VTiN2 (R-3m, No. 166) (-2.25% biaxial strain parallel to (0001)) was studied in LDA, where its density of states within about 0.2 eV of the Fermi level equals 0.600 states/eV per atom.